At the scalar-relativistic r2SCAN level, an isolated pair of neutral P and Sr atoms (lowest electronic state found, spin-unrestricted) shows a ⟨S²⟩ value at R = 0.5 Å of 3.76, a ⟨S²⟩ value at R = 0.6 Å of 0.75, a ⟨S²⟩ value at R = 0.7 Å of 3.76, a ⟨S²⟩ value at R = 0.8 Å of 3.76, a ⟨S²⟩ value at R = 0.9 Å of 0.75 and a ⟨S²⟩ value at R = 1 Å of 0.75.
At the CCSD(T)//ωB97X-D3(BJ) level, the gas-phase ion-pair formation e⁻ + SiMe2(vinyl) → SiMe(vinyl)⁺ + CH3⁻ + e⁻ (remark: not checked against measurements) shows a thermodynamic threshold (T = 0 K) of 10.34 eV.